DFT results

At the vdW-DF3-opt1 level, C5H4P2O3Te2 [P-1] shows a me* of 2.98 m_e.
According to LDA+SOC, NpCuS2 [P21/c] has a net spin moment of 0.87 μ_B/atom.
At the vdW-DF3-opt2 level, AgCuCl6 [R-3] shows an E_form of -0.39 eV atom⁻¹.
According to N12, PdTeO3 [P21/m] has a calculated E_gap of 0.49 eV.
According to GGA-PBEsol, H8Mn3P2O12 [P21/c] (remark: not the ground state; doubtful) has a harmonic mean of the directional hole effective masses of 6.102 m_e.
According to rVV10, BiCrBr6 [C2] has a harmonic mean of the directional hole effective masses of 2.310 m_e and a maximum site-projected spin moment of 2.864 μB.
At the HSE level, NaSc2BiO6 [R3] shows a calculated E_gap of 3.44 eV.
According to r²SCAN, B5PAs2Sb2 [I-4m2] has an incompressibility of 128 GPa.
According to HSE, beta-MgMoO4 [C2/m] (-0.75% biaxial strain in the (001) plane) has an a-axis lattice constant of 10.22 angstrom, a cell length b of 9.229 angstrom, a lattice parameter c of 7.061 angstrom, a mass density of 3.839 g/cm^3, a mean distance to the closest neighbouring atom of 1.798 angstrom and a shortest Mg–neighbor distance in the first coordination shell of 2.028 angstrom.
According to GGA-PBEsol, CaAuIn3 [I4mm] (remark: without LO-TO splitting) has a maximum zone-center phonon frequency (no LO-TO splitting) of 181 1/cm.
According to r²SCAN, PtPdZnGa [P4mm] has an elastic stiffness constant C13 of 155.8 GPa, an elastic stiffness constant C33 of 207.0 GPa, an elastic stiffness constant C44 of 62.52 GPa, an isotropic Poisson ratio (VRH) of 0.366, a longitudinal sound speed in the polycrystalline material of 4.413 km s⁻¹ and a vt (polycrystal) of 2.029 km s⁻¹.
At the GGA-PBEsol level, Ba4La4Sb3As [Amm2] shows a calculated E_gap of 0.00 eV.
According to GGA-PBEsol, Ag2Al2STe3 [P1] (P1 order with 50% unlike pairs) has an atomic volume of 27.2 Å³/atom.
At the MACE-MPA-0 (machine-learned potential) level, Mg2Cd3Se4Te [Imm2] shows an atomic volume of 30.3 Å³/atom.
According to SCAN, Cs2TeCl4Br2 [I4/mmm] has an E_form of -1.50 eV atom⁻¹.
At the GGA-PBEsol level, Hf4ZrTi3O4 [Cm] (-1.6% biaxial strain in the (010) plane) shows a N(E) within ~0.4 eV of EF of 0.367 states/eV per atom, an energy relative to the unstrained structure of 9.049 meV per atom and an avg. in-plane stress (+ = tension) of -6.596 GPa.